DFT results

RuTi [Pm-3m], Cl trapped at a vacancy of Ti, Cl next to 8 Ru and 5 Ti, including the vacancy's formation, Cl taken from HCl with release of H2, removed Ti referred to the pure element by PBEsol on rescaled r2SCAN geometries (remark: not checked against measurements) -> solution energy (without zero-point energy) 5.18 eV, solution energy (with zero-point energy from r2SCAN) 5.16 eV